DFT results

Q: What does r2SCAN+rVV10 give for the Nb1 Si4 W1(010) surface [Cmmm, No. 65] (film thickness 16.1 Å)?
A: The DOS near EF (about ±0.2 eV) is 0.313 states/eV per atom.